DFT results

When ordered Sn0.5Ge0.5Te0.25Se0.75 (No. 8) is calculated with DFT-r2SCAN (remark: doubtful), the electron effective mass is 0.24 electron masses.
We ran DFT-r2SCAN on an α-PbO2-type O2Sn(001) slab (No. 60) (7.9-Å-thick slab) and found that its surface energy is 1.74 J/m².
We ran PET-OMat-S (machine-learned potential) on In2Ga3As4Sb (Cm) and found that its formation energy is -0.24 eV per atom.
When Ga5InTe6 (No. 8) is calculated with SevenNet-0+D3(BJ) (machine-learned potential), the shear modulus (Hill average) is 10.01 GPa, the Young's modulus (Hill average) is 26.44 GPa and the Poisson's ratio (Hill average) is 0.320.